First-principles data

r²SCAN gives Ag2CuZr (space group I-4m2) (on the lattice of ZrAuAg2) an ab-plane ρ × λ of 10.64 10⁻¹⁶ Ω m² and a ρ0 × λ (∥ c) of 17.96 10⁻¹⁶ Ω m². r²SCAN predicts that ordered Sn0.5Si0.5O2 (space group I-4) (at 5 GPa) (remark: without LO-TO splitting) has a maximum zone-center phonon frequency (no LO-TO splitting) of 948 cm⁻¹. GGA-PBEsol predicts that Fr4Ag3AuS4 (space group C2/m) has an average electronic part of the relative permittivity of 4.525 and an orientationally averaged refractive index in the long-wavelength limit of 2.127. PET-MAD-S 1.6 (machine-learned potential) gives AlHRbSb (space group R3m) a C44 of 14.02 GPa, a Poisson's ratio (Voigt–Reuss–Hill average) of 0.241, a polycrystalline longitudinal elastic wave velocity vl of 3.789 km s⁻¹, a vt (polycrystal) of 2.213 km s⁻¹ and a Debye temperature ΘD from the average sound velocity of 242.1 K. r²SCAN predicts that β-Ge2Mo (space group I4/mmm) (+1.5% shear strain between [001] and [100]) has a lowest optical phonon frequency at Γ (imaginary shown as negative) of 187.2 cm⁻¹. HSE gives AlCuTi (space group Imma) a near-Fermi-level density of states (DOS, window half-width ≈ 0.2 eV) of 0.351 states/eV per atom, a near-EF spin polarization of 12.45 % and a largest on-site spin moment of 1.189 μ_B. r²SCAN+D3(BJ) predicts that AuI (space group P-3m1) has a lowest optical phonon frequency at Γ (imaginary shown as negative) of -54.47 cm⁻¹. PET-OMAD-S (machine-learned potential) gives Al2As3Ga2Sb (space group R3m) a G_VRH of 33.92 GPa, an isotropic Young's modulus in the Voigt–Reuss–Hill (VRH) scheme of 85.37 GPa, a C11 of 109.7 GPa, a C12 of 35.66 GPa, a C13 of 29.50 GPa and a C33 of 121.7 GPa. SevenNet-l3i5 (machine-learned potential) gives CuFe2Pd3 (space group P4/mmm) (remark: without LO-TO splitting) a maximum zone-center phonon frequency (no LO-TO splitting) of 361 cm⁻¹. HSE predicts that Ba2F6Sr (space group Immm) has a calculated bandgap energy of 8.7 eV. TPSSh gives BaBiBrSr (space group R-3m) a calculated Eg (direct) of 2.309 eV. DFT-LDA predicts that AgGe2Zr (space group P4/nmm) has a formation energy per atom of -0.5 eV per atom. DFT-LDA gives V2CGe (space group R3m) (remark: doubtful: it includes the strain energy of another functional's geometry) a formation energy per atom of -0.5 eV per atom. Experiment gives unstrained Th2N2Se (Ce2O2S type, P-3m1) a = 4.029, c = 7.156 Å (X-ray diffraction) and a density of 9.43 g/cm³ (X-ray density, X-ray diffraction). r²SCAN gives Th2N2Se (space group P-3m1) (+1% uniaxial strain along [1-100]) a lattice parameter a of 4.067 Å, a unit-cell parameter c of 7.178 Å, a mass density of 9.290 g/cm^3, an average nearest-neighbor distance of 2.522 Å, a shortest center-to-vertex distance in the Th coordination polyhedron of 2.363 Å and a maximum first-shell bond length around thorium of 2.413 Å. r²SCAN gives BeAg2SnTe4 (space group I-42m) (+1.5% shear strain between [100] and [001]) (remark: without LO-TO splitting) a maximum zone-center phonon frequency (no LO-TO splitting) of 442 cm⁻¹. r²SCAN gives A15 Mo3Sn (space group Pm-3n) (+0.8% biaxial strain in the (110) plane) a near-Fermi-level density of states (DOS, window half-width ≈ 0.2 eV) of 0.571 states/eV per atom, a strain energy Es of 2.586 meV per atom and an average of the two in-plane principal stresses (tension taken as positive) of 3.107 GPa. PET-OMAD-S (machine-learned potential) predicts that Au2GaSb (space group R-3m) (remark: doubtful: it relaxed to a cell whose proportions differ from the given one's by over 8%) has a G_VRH of 22.22 GPa, an isotropic Young's modulus in the Voigt–Reuss–Hill (VRH) scheme of 62.13 GPa, a C11 of 149.4 GPa, a C12 of 88.92 GPa, a C13 of 89.43 GPa and a C33 of 104.0 GPa. r²SCAN gives anti-CdI2-type Ti2O (space group P-3m1) (+4.5% shear strain between [11-20] and [1-100]) (remark: without LO-TO splitting) a maximum zone-center phonon frequency (no LO-TO splitting) of 509 cm⁻¹. r²SCAN+D3(BJ) predicts that KRbTl2O2 (space group Cm) has a cell volume per atom of 24 Å^3/atom. BLYP predicts that Mn2O6Y (space group P-31m) (remark: doubtful: it includes the strain energy of another functional's geometry) has a formation energy per atom of -2.3 eV per atom. GGA-PBEsol gives BaLaIn4 (space group P6/mmm) a near-Fermi-level density of states (DOS, window half-width ≈ 0.4 eV) of 0.669 states/eV per atom, a G_VRH of 21.82 GPa, an isotropic Young's modulus in the Voigt–Reuss–Hill (VRH) scheme of 54.95 GPa, a C11 of 76.21 GPa, a C12 of 28.24 GPa and a C13 of 27.59 GPa. In experiments on Cu2Zn3 (phase not stated), the formation enthalpy is -16 kcal/mol (298 K). RPA@r²SCAN predicts that Cu2Zn3 (space group P-3m1) has a formation energy per atom of 0.0 eV per atom. HSE gives Lu2Ni3Ru (space group R-3m) (-3.6% biaxial strain in the (10-10) plane) a calculated bandgap energy of 0.0 eV. r²SCAN+SOC predicts that CMo (space group Cmcm) (at 8 GPa) has a cell volume per atom of 11 Å^3/atom. r²SCAN gives CaIrGaMg (space group R3m) an ab-plane ρ × λ of 11.44 10⁻¹⁶ Ω m² and a ρ0 × λ (∥ c) of 30.36 10⁻¹⁶ Ω m². HSE gives KSbSr (space group P4/nmm) a mass density of 3.098 g/cm^3, an average nearest-neighbor distance of 3.370 Å, a lattice parameter a of 5.630 Å, a unit-cell parameter c of 8.403 Å and an average distance from the Sr site to its 4 nearest neighbors of 3.313 Å. HSE predicts that Hf2TiSiC4 (space group P3m1) (at 2 GPa) has a relative change in volume ΔV/V0 of -1.145 %. rMS-RPBEl gives AgB2LiS4 (space group I-4) an average electron effective mass of 0.44 m₀. GGA-PBEsol predicts that Al3C2GaO2 (space group Fmm2) (-1.6% uniaxial strain along [010]) (remark: doubtful) has an average electronic part of the relative permittivity of 5.778 and an orientationally averaged refractive index in the long-wavelength limit of 2.404. PET-OMat-S (machine-learned potential) gives half-Heusler BiCoHf (space group F-43m) a bulk modulus B of 119 GPa. WC predicts that Al4ScTi2 (space group I4/mmm) has a near-Fermi-level density of states (DOS, window half-width ≈ 0.2 eV) of 0.955 states/eV per atom. PBEsol+DMFT predicts that K2NiO2Se2Sr2 (space group I4/mmm) has a calculated bandgap energy of 1.4 eV.